orthorhombic Ag$_{2}$O$_{3}$ (010) on top of monoclinic TaON (100); r2SCAN+rVV10; work of separation: 1.47 J/m²; shortest distance across: 1.95 Å; interface dipole: -0.894 eV
fcc Pd (111) on top of trigonal MgO$_{2}$H$_{2}$ (0001); r2SCAN+rVV10; shortest distance across: 2.13 Å; interface dipole: 1.26 eV
W (110) on top of rock salt-type ZrC (001); r2SCAN+rVV10; work of separation: 3.67 J/m²; work of adhesion (at most twice the metal's surface energy): 3.67 J/m²; contact angle: 93.5 degrees; spacing: 1.63 Å
cubic Pd$_{3}$Sn (100) on top of cubic TaN (100); r2SCAN+rVV10; work of separation: 2.85 J/m²; shortest distance across: 2.38 Å; contact potential: 1.90 eV